1. Ra2PbTiO6 (Fm-3m): r2SCANh theoretical band gap E_g 2.56 eV